[r²SCAN+rVV10] Co3 O4 Sr1 (Cmmm, orthorhombic) (remark: doubtful): enthalpy of formation = -1.49 eV/atom
[PBEsol] Fe1 Ni4 Rh1 (Amm2, orthorhombic): a = 4.073 angstrom, lattice constant b = 7.546 angstrom, lattice parameter c = 4.357 angstrom, ρ = 9.759 g cm⁻³, mean nearest-neighbor separation = 2.485 angstrom, shortest Fe–neighbor distance in the first coordination shell = 2.481 angstrom